compound & symmetry & system & theory & result \\
\hline
SnGePAs & Cm & - & PBEsol & Sn–neighbour distance averaged over the 5 closest atoms 2.726 Å \\
SnPbGe₂P₂As₂ & Cm & superlattice, 1/1 stacking & PBEsol & Sn–neighbour distance averaged over the 5 closest atoms 2.709 Å; Pb–neighbour distance averaged over the 5 closest atoms 2.877 Å \\